DFT results

- ordered GeSe0.5Te0.5, isolated sheet: LDA direction-averaged hole mass m_h (harmonic mean) 0.122 m0